rev-vdW-DF2 predicts that the reaction BH2N(C(CH3)(NCH3))(CH3)* → BHN(C(CH3)(NCH3))(CH3)* + H* on Ru(10-11) (remark: this method missed its lab check) has an energy of the transition state relative to the gas-phase reactant of -3.61 eV. HSE06 on r2SCAN geometries predicts that a Ga atom (bonded to 4 O; 3.48 Å from the defect) at an O vacancy (charge 0; the missing O was bonded to 2 Ga and 1 Zn; nearest metals Ga at 1.2 Å, Ga at 1.7 Å, Zn at 2.7 Å, Ga at 3.1 Å and Zn at 3.3 Å) in amorphous Ga-Zn oxide (Ga:Zn = 1:1) (remark: such values missed their lab check; a learned potential made the glass) has a quadrupole coupling C_Q of ⁷¹Ga of 14.8 MHz. DLPNO-CCSD(T)/CBS//B3LYP-D4 plus ωB97M-V/SMD solvation predicts that the aqueous reaction NH2OH + SiH3(GeH3) → GeH3(ONH2) + SiH4 (undissociated molecules at 1 mol/L in pure water, no explicit solvent) (remark: checked against only a few measurements) has a Gibbs energy of reaction at 25 °C of 1.0 kJ/mol. r2SCAN ΔSCF on HSE06 geometries gives a Si atom (bonded to 2 O at 1.59 to 1.60 Å and 2 N at 1.65 to 1.83 Å; 2.8 Å from the defect's centre; 3.9 Å into the amorphous Si2N2O from the interface) at an O vacancy (charge +2; 2.8 Å into the amorphous Si2N2O from the interface) in a stack of (001)Si/Si2N2O structure (remark: atoms' shifts narrowly missed their lab check; one small model of the interface; the frozen core made Si's shifts 12% too large in test molecules; includes this model's interface dipole) a core-level Si 2p binding-energy shift (relative to the mean line inside the Si without the defect) of 4.33 eV.